{"formula": "lead tin selenide PbSnSe2", "sg": "No. 65", "case": "(001) surface plane, 15.1 Å thick film", "xc": "HSE06", "calculated lowest direct bandgap [eV]": 0.679}
{"formula": "Ti-In-Sn compound Ti5In2Sn", "sg": "No. 139", "case": "(100) surface plane, 6.2 Å thick film", "xc": "HISS", "near-Fermi-level density of states (DOS, window half-width ≈ 0.2 eV) [states/eV per atom]": 0.547}
{"formula": "Ga3N2P (110)", "sg": "No. 36", "case": "10.2 Å thick film", "xc": "r²SCAN+D4", "calculated lowest direct bandgap [eV]": 2.124}
{"formula": "RuTa2ZrBa4O12", "sg": "No. 166", "xc": "r2SCAN", "ρ_calc [g/cc]": 7.361, "average nearest-neighbour interatomic distance [Å]": 2.176, "unit cell dimension a [Å]": 5.873, "c [Å]": 29.35, "Ru–neighbour distance averaged over the 6 closest atoms [Å]": 2.112, "Ta–neighbour distance averaged over the 6 closest atoms [Å]": 2.004}
{"formula": "Zr4C2SbS", "sg": "No. 187", "case": "neutral vacant sulfur site (Va_S), 32-atom simulation cell, with respect to the elemental phases", "xc": "mBEEF", "remark": "doubtful: it includes the strain energy of another functional's geometry", "formation enthalpy [eV]": 4.20}
{"formula": "scandium bismuth selenide ScBiSe3", "sg": "No. 11", "xc": "SevenNet-l3i5 (machine-learned potential)", "mean atomic volume [Å3/atom]": 29.1}
{"formula": "NdAlH6", "sg": "R-3m", "case": "(11-20) surface, 15.7 Å film", "xc": "v2-sregTM", "remark": "doubtful", "EA [eV]": 4.22}
{"formula": "zirconium cobalt germanide ZrCo6Ge6", "sg": "No. 71", "case": "arsenic-on-germanium substitution (As_Ge) (site 3 of 3), substitution level 1/12", "xc": "r2SCAN", "unit cell dimension a [Å]": 5.040, "b [Å]": 7.654, "c [Å]": 8.707, "average distance from the dopant site to its 6 nearest neighbors [Å]": 2.393, "lattice volume change on a per-atom basis [%]": 0.106}
{"formula": "scandium bismuth telluride Sc3BiTe2", "sg": "No. 139", "case": "(110) surface plane, 8.8 Å thick film", "xc": "PBEsol", "surface energy σ [J m-2]": 0.45}
{"formula": "La4N2O3 (010)", "sg": "No. 12", "case": "5.5 Å thick film", "xc": "LDA", "ionization potential [eV]": 3.14}
{"formula": "calcium manganese nickel phosphide CaMnNiP2", "sg": "No. 119", "case": "(100) surface plane, 5.7 Å thick film", "xc": "r2SCAN", "remark": "doubtful", "surface energy σ [J m-2]": 1.26}
{"formula": "Ba-Eu-Cu-Al compound Ba2EuCu6Al3", "sg": "No. 12", "xc": "r2SCAN", "magnetization M [μB/atom]": 0.64}